DFT results

Compound	Symmetry	Theory	Result
YbYI5	C2/m	r2SCAN+rVV10	crystallographic density Dx 5.20 g/cm^3; E_hull (compound itself excluded from the hull) 3 meV atom⁻¹; cohesive energy Ec 3.65 eV per atom
Sr2Pd2O5	P21/c	DFT-r2SCAN	crystallographic density Dx 6.34 g/cm^3; cohesive energy Ec 4.61 eV per atom
Y3CuO5	P2_1/m	DFT-r2SCAN	crystallographic density Dx 5.11 g/cm^3; E_hull (compound itself excluded from the hull) 73 meV atom⁻¹; cohesive energy Ec 6.62 eV per atom
Ba3Ir5O15	P4/mbm	DFT-r2SCAN	crystallographic density Dx 9.03 g/cm^3; E_hull (compound itself excluded from the hull) 103 meV atom⁻¹; cohesive energy Ec 5.10 eV per atom; density of states at the Fermi level 0.37 per eV per atom
Ca2MoCu	Pmc2_1	DFT-r2SCAN	crystallographic density Dx 3.58 g/cm^3; E_hull (compound itself excluded from the hull) 75 meV atom⁻¹; cohesive energy Ec 3.41 eV per atom; density of states at the Fermi level 0.73 per eV per atom
Gd2SnO5	Cm	r2SCAN+rVV10	crystallographic density Dx 7.69 g/cm^3; E_hull (compound itself excluded from the hull) 60 meV atom⁻¹; cohesive energy Ec 6.38 eV per atom
Ti3Rh5	Pbam	DFT-r2SCAN	crystallographic density Dx 9.52 g/cm^3; E_hull (compound itself excluded from the hull) -45 meV atom⁻¹; cohesive energy Ec 5.99 eV per atom; density of states at the Fermi level 0.49 per eV per atom
Ni4PdPt	Amm2	DFT-r2SCAN	crystallographic density Dx 12.14 g/cm^3; E_hull (compound itself excluded from the hull) 30 meV atom⁻¹; cohesive energy Ec 4.77 eV per atom; density of states at the Fermi level 1.24 per eV per atom
Cu2Hg2O5	I4_1/a	r2SCAN+rVV10	crystallographic density Dx 8.69 g/cm^3; E_hull (compound itself excluded from the hull) 137 meV atom⁻¹; cohesive energy Ec 3.11 eV per atom
YMn3Co2	Cmmm	DFT-r2SCAN	crystallographic density Dx 6.65 g/cm^3; E_hull (compound itself excluded from the hull) 132 meV atom⁻¹; cohesive energy Ec 3.93 eV per atom; density of states at the Fermi level 0.54 per eV per atom
CaZnHf2N4	P3m1	DFT-r2SCAN	crystallographic density Dx 8.59 g/cm^3; E_hull (compound itself excluded from the hull) 11 meV atom⁻¹; cohesive energy Ec 5.91 eV per atom; density of states at the Fermi level 0.04 per eV per atom
Tl5Gd3O12	R-3	DFT-r2SCAN	crystallographic density Dx 9.17 g/cm^3; E_hull (compound itself excluded from the hull) 28 meV atom⁻¹; cohesive energy Ec 4.69 eV per atom